HSE06 run on Cd2 Se2 Te3 Zn3 (R3m, No. 160) finished: V/N = 29.0 Å3/atom
r2SCAN-L run on Mg2Cd3S4Se (Imm2), +1.5% biaxial strain in the (001) plane finished: strain energy = 1.594 meV per atom, average in-plane stress (tensile positive) = 0.634 GPa
PET-OMat-S (machine-learned potential) run on FeCo2Ga (Fm-3m), +1.6% biaxial strain in the (001) plane (remark: without LO-TO splitting) finished: top zone-centre optical mode = 246 cm-1
PBEsol run on Co2 La1 Si2 Zr1 (P-3m1, No. 164), -3% equibiaxial strain in (0001), other strain components zero finished: density of states within about 0.2 eV of the Fermi energy = 0.876 states/eV per atom, strain energy = 31.36 meV per atom, average in-plane stress (tensile positive) = -10.03 GPa
r2SCAN run on InGa3Sb2As2 (Amm2) finished: density = 5.470 g/cm^3, nearest-neighbor distance averaged over all atoms = 2.559 angstrom, unit-cell edge length a = 4.238 angstrom, unit-cell parameter b = 8.524 angstrom, cell length c = 12.06 angstrom, mean bond length between the Ga site and its 4 nearest neighbours = 2.580 angstrom
SCAN run on C1 Ge1 Si4 (Imm2, No. 44), lattice fixed to that of SnSi4C finished: calculated band gap E_g = 0.00 eV
r2SCAN run on As1 Hg1 O1 Se1 (C2, No. 5) (remark: doubtful: it relaxed to a cell whose proportions differ from the given one's by over 8%) finished: hole effective mass (harmonic mean over directions) = 1.267 m₀
PBEsol run on La6Al3ZnCd2 (Cmmm) finished: density of states within about 0.4 eV of the Fermi energy = 0.815 states/eV per atom, G_VRH = 23.09 GPa, Hill-averaged Young's modulus = 60.12 GPa, highest Γ-point phonon frequency of the simulation cell = 230.8 cm-1, energy relative to the composition-weighted average of La2AlCd and La2AlZn in their P4/mmm forms = 6.915 meV per atom, ν_VRH = 0.302
PBEsol run on Ti2Os (P-3m1) (remark: without LO-TO splitting) finished: top zone-centre optical mode = 306 cm-1
r2SCAN run on Hf1 Rh1 Zr2 (P4/mmm, No. 123) finished: ΔH_f = -0.42 eV per atom
SevenNet-l3i5 (machine-learned potential) run on Mn6 Mo2 W1 (Fmmm, No. 69) finished: ΔH_f = 0.03 eV per atom
WC run on Cd1 Mg3 S2 Te3 Zn1 (Cm, No. 8) (remark: doubtful) finished: hole effective mass (harmonic mean over directions) = 0.596 m₀
HSE06 run on As2 Os3 (P-3m1, No. 164) finished: lowest Γ-point phonon frequency excluding acoustic modes (imaginary reported as negative) = 81.28 cm-1
PBEsol run on AgCu2AsSe4 (Pmn21), on the lattice of AgCu2AsS4 finished: calculated band gap E_g = 0.00 eV
r2SCAN run on Cu1 Sb1 Te1 (C2/c, No. 15) finished: ΔH_f = -0.02 eV per atom
PBEsol run on Cu6SnMoSe4S4 (Imm2) finished: G_VRH = 23.11 GPa, Hill-averaged Young's modulus = 61.56 GPa, ν_VRH = 0.332, polycrystalline longitudinal sound velocity = 4.172 km s⁻¹, polycrystalline shear wave velocity = 2.093 km s⁻¹